At the linear response in PBEsol level, LiCoTaSe4 (R3m) shows a λ of 0.99.